Task: estimate the DD-RSH-CAM with spin-orbit coupling result for Ca₃Nb₆O₁₁ [P3̄m1].
Answer: calculated DD-RSH-CAM minimum direct gap minus fundamental gap 0.40 eV

Task: estimate the DD-RSH-CAM with spin-orbit coupling result for SbSiTe₃ [R3̄].
Answer: calculated DD-RSH-CAM minimum direct gap minus fundamental gap 0.00 eV